First-principles data

Compound, Symmetry, Functional, ε′(633 nm), Dielectric loss factor ε″ at 633 nm wavelength
Y2PdAs2, No. 186, r2SCAN, 4.2, 17